Computed values

MS2 gives LiAl$_5$S$_4$Se$_4$ (space group P-42m) (remark: doubtful: it includes the strain energy of another functional's geometry) a ΔE$_f$ of -1.13 eV per atom.